First-principles data

At the PBE0 level, AgAuCl6 (space group P312, trigonal) (+1.12% shear strain between [0001] and [1-100]) shows a calculated lowest direct band-gap energy E_dir of 1.586 eV.
According to DFT-r2SCAN, scandium tantalate (ScTaO4) (space group I-4m2, tetragonal) (-0.75% uniaxial strain along [001]) has an a of 3.940 Å, a lattice parameter c of 10.20 Å, a calculated density of 6.080 g cm⁻³, an average nearest-neighbour interatomic distance of 1.992 Å, a distance from scandium to the closest atom in its first coordination shell of 2.054 Å and a longest Sc bond length in the first coordination shell of 2.235 Å.